DFT results

[DFT-PBEsol] tin at the symmetric [001] tilt boundary Σ13 (510) of bcc molybdenum, segregant areal density 1.32 nm^-2 (remark: the same calculation in r2SCAN missed its lab check): minimum segregation energy over all sites, relative to the most stable bulk Mo site (negative if bound) = -1.18 eV